First-principles data

compound  symmetry  theory  remark  ΔE_f [eV per atom]
VNbO₄  Imm2  PBE  doubtful: it includes the strain energy of another functional's geometry  -2.45
AsPNb₂O₈  Pc  SevenNet-0 (machine-learned potential)  -  -2.03
ZrGe  P6₃/mmc  LDA  -  -0.62
SnPb₂SiGe₄  I-4  PET-OMAD-S (machine-learned potential)  -  0.17